Au2Ga3Al (Pn-3m) by DFT (r2SCAN) -> atomic volume 18.5 A^3/atom
FeNiAs (iron nickel arsenide) (P4/nmm, no. 129), (110) slab by DFT (r2SCAN) -> work function 4.48 eV